DFT results

At the PBEsol level, neutral antisite Al on the Cu sublattice in W2CuAl5 [P4/mmm] (supercell of 32 atoms) shows a density of states within about 0.4 eV of the Fermi level of 0.243 states/eV per atom.
At the PBE level, the (101) surface of LaMn2Si2 [I4/mmm] (7.5 Å film) shows a mean distance to the nearest neighbour of 2.471 Å, a distance between the film's outermost nuclei of 6.186 Å and a shortest distance between two atoms of 2.297 Å.
According to r²SCAN+rVV10, a two-dimensional crystal of WSeTe [R3m] (number of layers: 2) has a computed smallest direct gap of 0.862 eV.
According to PBE, the RuCuAl2(110) surface [P4/mmm] (d_slab = 10.7 Å) (remark: doubtful: it includes the strain energy of another functional's geometry) has a surface energy of 1.56 J/m2.
At the RPBE level, the ordered Hg0.5Zn0.5Te(11-20) surface [R3m] (d_slab = 8.9 Å) shows a surface energy of 0.15 J/m2.
According to PBE, Ti3CN2 [P-3m1] has an energy of formation of -1.48 eV/atom.
At the PBEsol level, ZrSiN2F2 [Fdd2] (remark: without LO-TO splitting) shows a top optical phonon of 1035 cm-1.
According to PBEsol, the Hf6C5(110) surface [C2/m] (d_slab = 4.7 Å) has a surface energy of 3.03 J/m2.
At the HSE06@PBE level, a (100) slab of magnesium fluoride (MgF2) (thickness ≈ 9 Å, H substituted for the outermost F) shows a computed smallest direct gap of 6.397 eV.
According to AM05, the (110) surface of TaMo2 [Fmmm] (5.3 Å film) has a density of states within about 0.2 eV of the Fermi level of 1.099 states/eV per atom.
At the RPBE level, the ordered Hf0.5Ti0.5O2(001) surface [P2/c] (d_slab = 10.2 Å) (remark: doubtful: it includes the strain energy of another functional's geometry) shows a surface energy of 0.88 J/m2.
At the r²SCAN level, ordered Sb2S1.5Te1.5 [Cm] shows a hole mass (harmonic mean over directions) of 0.128 m_e.